DFT results

According to r²SCAN, orthorhombic K2O3Sn (Pnma) (gap: HSE06, wavelength: 589, thickness: 500) has a computed Kane energy of the transition across the least direct gap of 0.64 eV.